Simulation summary

| crystal | case | functional | remark | ΔBE(In 3d) relative to the In mean in the defect-free film [eV] |
|---|---|---|---|---|
| amorphous In2O3 (a-In2O3) | In atom (with a share of the trapped electrons; neighbours O at 2.10, 2.20, 2.27 and 2.29 Å; nearest metal In at 2.83 Å; 3.26 Å from the defect) at interstitial H (charge -1; as a hydroxyl; nearest metals In at 2.6 Å, In at 2.7 Å, In at 2.9 Å, In at 3.2 Å and In at 3.2 Å) | LAK ΔSCF on r²SCAN geometries | not checked against measurements; a learned potential made the glass; metals trap two of the electrons, and in HSE06 such forms are almost never as stable as charge +1; includes a lasting rearrangement of the glass; without the cell's charged background, about 0.2 eV higher per unit of positive charge | -0.23 |
| amorphous In-Ga-Zn oxide (In:Ga:Zn = 10:1:1) | In atom (neighbours O at 2.13, 2.17, 2.27 and 2.34 Å; H at 1.84 and 1.87 Å; nearest metal In at 2.96 Å; 1.81 Å from the defect) at an O vacancy holding two H (charge 0; as two H on metals; the missing O was bonded to 2 In and 1 Ga; nearest metals In at 1.8 Å, In at 2.1 Å, Ga at 2.9 Å, In at 3.2 Å and In at 3.5 Å) | LAK ΔSCF on r²SCAN geometries | not checked against measurements; a learned potential made the glass | 0.05 |